Q: What does GGA-PBEsol give for the (11-20) surface of Ni3C (P6322) (6.8 Å film)?
A: The E_vac − EF is 4.67 eV.

Task: estimate the HSE12s result for the (100) surface of Zr3Cr2N5 (C2/m) (8.8 Å film).
Answer: E_vac − EF 4.33 eV

Q: What does GGA-PBEsol give for the Mg3Zn2In(110) surface (P4/mmm) (9.2 Å film)?
A: The E_vac − EF is 3.78 eV.

Q: What does r2SCAN+SOC give for the (101) surface of Ca3Ag2Zn (P4/mmm) (3.4 Å film)?
A: The E_vac − EF is 3.03 eV.